Calculated properties

DFT-HSE06 gives monoclinic Sr4Mg4GaSiSn2 [Pm] a mean atomic volume of 28.7 Å^3/atom.